Q: What does HSE06 give for a (112̄0)-oriented surface of CuGdO₂ in No. 166 (5.4-Å-thick slab)?
A: The calculated band gap is 2.74 eV.

Task: estimate the HSE06 result for Pt₅Mg₂P₂ in No. 123 (remark: doubtful: it includes the strain energy of another functional's geometry).
Answer: formation energy -0.84 eV/atom

Q: What does vdW-DF give for ordered NbMo₀.₅W₀.₅S₃Se in No. 1?
A: The calculated band gap is 0.00 eV.

Q: What does PBEsol give for a (001) slab of NiPd₄ (thickness ≈ 9 Å, indexed as {100} in the underlying cubic cell, Au substituted for the outermost Pd)?
A: The work function is 5.34 eV.

Q: What does LDA give for substitutional rhenium on the chromium site (Re_Cr) (12-fold site) in Cr₂₃C₆ in No. 225 (1 out of 23)?
A: The density of states within about 0.4 eV of the Fermi level is 0.820 states/eV per atom.

Task: estimate the LDA result for substitutional silicon on the aluminum site (Si_Al) in AlSc₄N₃ in No. 194 (with 25% silicon).
Answer: density of states within about 0.4 eV of the Fermi level 0.256 states/eV per atom

Task: estimate the r2SCAN result for a (101̄1)-oriented surface of Mn₆Nb₇ in No. 166 (12.6-Å-thick slab).
Answer: density of states within about 0.2 eV of the Fermi level 0.865 states/eV per atom, spin polarisation near the Fermi level 2.14 % and largest spin moment on one atom 4.011 μB

Task: estimate the r2SCAN result for substitutional silver on the zinc site (Ag_Zn) in ZnTe in No. 181 (1 out of 12).
Answer: lattice constant a 4.315 Å, lattice constant c 9.666 Å, mean distance from the doped site to its 4 nearest neighbours 2.779 Å and change in volume per atom 0.630 %